DFT results

DFT-PBEsol run on Sc6Co2NiPt3 (I4mm, tetragonal) finished: mixing energy relative to Sc3CoNi2 and Sc3CoPt2 in the P4/mmm structure = -5.545 meV/atom, ν_VRH = 0.345, longitudinal wave velocity of the polycrystalline aggregate = 4.747 km s⁻¹, transverse wave speed c_T in a polycrystalline solid = 2.306 km s⁻¹, Debye temperature from elastic wave velocities = 305.4 K